Within harmonic transition-state theory on RPBE//rev-vdW-DF2, the reaction Rh(EtCp)(cod)* + O* → Rh(cyclo[C(CHCH3)CHCHCHCH])(cod)* + OH* on Rh(211) (cod: 1,5-cyclooctadiene) (remark: a bond is so stretched that an adsorbate may be little more than its pieces; an adsorbate's ring lies on the surface, and has nearly left its metal; the barrier may be far too high, as the path may not begin at the reactant's lowest pose) is found to have a log10 kb (s⁻¹ per site, unit coverages) at 300 °C of -14.1.

Within harmonic transition-state theory on r2SCAN+rVV10//rev-vdW-DF2, the reaction HCOOH* → HCO* + OH* on Ru(10-15) precovered with 1.8 PhEt per nm² (1.69 nm² cell, PhEt: ethylbenzene) (remark: the same calculation in rev-vdW-DF2 missed its lab check on clean surfaces' barriers) is found to have a log10 kb (s⁻¹ per site, unit coverages) at 300 °C of 2.5.